Simulation summary

H2TiTeO6 [R-3]; r2SCAN; mass density 5.405 g cm⁻³; mean nearest-neighbour distance 1.544 Å; a-axis lattice constant 4.571 Å; lattice parameter c 13.93 Å; Ti-site bond length averaged over the 6 nearest neighbours 1.968 Å
LiGaSe2 [Pmn21]; PBE; mass density 3.979 g cm⁻³; mean nearest-neighbour distance 2.406 Å [lab value: LiGaSe2 (Pna21): density 4.24 g/cm³ (single crystal, calculated from X-ray cell)]
La2MnAlO6 [P4/mmm]; LDA; mass density 7.124 g cm⁻³; mean nearest-neighbour distance 2.028 Å; a-axis lattice constant 3.757 Å; lattice parameter c 7.524 Å; Mn-site bond length averaged over the 6 nearest neighbours 1.886 Å
TiSiC2 [P3m1]; r2SCAN; mass density 3.550 g cm⁻³; mean nearest-neighbour distance 1.939 Å; a-axis lattice constant 3.189 Å; lattice parameter c 15.93 Å; Ti-site bond length averaged over the 4 nearest neighbours 2.008 Å
Sc2Hf2Al3 [P6/mmm]; PBEsol; mass density 6.513 g cm⁻³; mean nearest-neighbour distance 2.803 Å; a-axis lattice constant 5.381 Å; lattice parameter c 5.368 Å; Hf-site bond length averaged over the 8 nearest neighbours 2.928 Å
ordered VGe0.25Si1.75 [C2]; PBEsol; mass density 5.163 g cm⁻³; mean nearest-neighbour distance 2.456 Å; a-axis lattice constant 4.539 Å; lattice parameter b 7.987 Å; lattice parameter c 8.393 Å; interaxial angle β in the conventional cell 90.05 °
Sb [Im-3m]; PBEsol; mass density 7.801 g cm⁻³; mean nearest-neighbour distance 3.229 Å; a-axis lattice constant 3.729 Å; Sb-site bond length averaged over the 8 nearest neighbours 3.229 Å [lab value: Sb (trigonal, R-3m): density 6.691 g/cm³ (single crystal, 298 K)]
NiAs-type nickel(II) telluride [P6_3/mmc]; PBEsol; mass density 8.736 g cm⁻³; mean nearest-neighbour distance 2.613 Å; a-axis lattice constant 3.971 Å; lattice parameter c 5.185 Å; Ni-site bond length averaged over the 8 nearest neighbours 2.624 Å [lab value: density 8.37 g/cm³ (NiAs type, X-ray density, X-ray powder diffraction), a = 3.96, c = 5.35 Å (NiAs type)]
CdCu2O3 [P3m1]; PBE; mass density 5.986 g cm⁻³; mean nearest-neighbour distance 2.005 Å; a-axis lattice constant 3.339 Å; lattice parameter c 8.261 Å; Cu-site bond length averaged over the 4 nearest neighbours 1.992 Å
ordered Ga0.875Al0.125As [P3m1]; PBEsol; mass density 5.090 g cm⁻³; mean nearest-neighbour distance 2.450 Å; a-axis lattice constant 3.994 Å; lattice parameter c 26.32 Å; As-site bond length averaged over the 4 nearest neighbours 2.453 Å
rutile hafnium oxide; LDA; mass density 9.634 g cm⁻³; lattice parameter c 3.180 Å [lab value: HfO2 (phase not stated): density 10.2 g/cm³]
SnFeGe [Ima2], spins alternating (110) planes; PBE; mass density 8.117 g cm⁻³; mean nearest-neighbour distance 2.640 Å
BaSrHfSnO6 [Pmmm]; PBE; mass density 7.139 g cm⁻³; mean nearest-neighbour distance 2.247 Å; a-axis lattice constant 4.173 Å; lattice parameter b 5.862 Å; lattice parameter c 5.878 Å; Sn-site bond length averaged over the 6 nearest neighbours 2.078 Å
GeCo [Pm-3m], ferromagnetic (001) planes stacked antiferromagnetically; PBE; mass density 8.716 g cm⁻³; mean nearest-neighbour distance 2.536 Å [lab value: GeCo (Ni3Sn4 type, C2/m): density 8.24 g/cm³ (pycnometric)]
CsCl-type ScRu, -1.2% strain applied along the [001] axis; PBE; mass density 7.376 g cm⁻³; mean nearest-neighbour distance 2.774 Å; distance from ruthenium to the closest atom in its first coordination shell 2.774 Å; longest Ru–X distance (X = first-shell neighbor) 2.774 Å; average transverse strain 0.333 % [lab value: unstrained ScRu (B2, Pm-3m): density 7.4 g/cm³]
Hf3Fe6Sn2C [P-3m1]; PBEsol; mass density 11.55 g cm⁻³; mean nearest-neighbour distance 2.423 Å; a-axis lattice constant 4.269 Å; lattice parameter c 10.20 Å; Hf-site bond distance averaged over the first neighbor shell 2.548 Å